Computed values

pristine m-HfO2(-111) surface, band of the antisymmetric C-H stretch of CH3 bonded to Si (6 modes per cell) at the reacting site after the step SiMe3(NMe2) → SiMe3* + NMe2*, cell covering 1.3 square nanometres
functional: r2SCAN+rVV10
remark: such values missed their lab check in r2SCAN+rVV10; the product may have lower forms
lowest harmonic frequency in the band: 3078 cm^-1
highest harmonic normal-mode frequency within the band: 3118 cm^-1

Si(100)-(2×1), with one OH and one H on each dimer, and every OH on the same side of the row, band of the wag of CH2 bonded to C and N (mixed with the umbrella of CH3 bonded to C; 3 modes per cell) at the reacting site after the step O-H* + Hf(NEtMe)4 → O-Hf(NEtMe)3* + HNEtMe, 1.2 nm² cell
functional: r2SCAN+rVV10
remark: the product may have lower forms
lowest harmonic frequency in the band: 1367 cm^-1
highest harmonic normal-mode frequency within the band: 1374 cm^-1

hydroxyl-covered monoclinic ZrO2(-111) with 4.5 bridged OH groups per nm², band of the O-H stretch of OH bonded to two Zr (6 modes per cell), cell covering 1.3 square nanometres
functional: r2SCAN+rVV10
remark: such values missed their lab check in r2SCAN+rVV10
lowest harmonic frequency in the band: 3746 cm^-1
highest harmonic normal-mode frequency within the band: 3777 cm^-1

Q³ α-cristobalite SiO2(101) surface (4.9 SiOH nm⁻²), band of the bend of CH bonded to two C and Hf (the 5th highest in wavenumber of 5 such; 2 modes per cell) at the reacting site after the step O-H* + Hf(MeCp)2Me(OMe) → O-Hf(MeCp)2(OMe)* + CH4, cell covering 1.6 square nanometres
functional: r2SCAN+rVV10
remark: such values missed their lab check in r2SCAN+rVV10; the product may have lower forms
lowest harmonic frequency in the band: 802 cm^-1
highest harmonic normal-mode frequency within the band: 814 cm^-1